DFT results

A Cl atom (in Cl2Ti; bonded to Ti; accepting an H bond from O; one of 2 alike) of the adsorbed product of the step O-H* + O-TiCl3* → (O)2TiCl2* + HCl (earlier: TiCl4 binds at O-H and loses Cl as HCl) on hydroxylated α-Al2O3(0001) slab carrying 15.3 bridging OH groups per square nanometer of surface (adsorbate coverage of 0.73 per nm²) was studied in r2SCAN+rVV10 (remark: the product may have lower forms), where its Cl–Ti bond length equals 2.39 Å, its H···acceptor distance of the hydrogen bond accepted from O equals 2.47 Å and its vertical position with respect to the top non-H surface atom prior to adsorption equals 2.7 Å.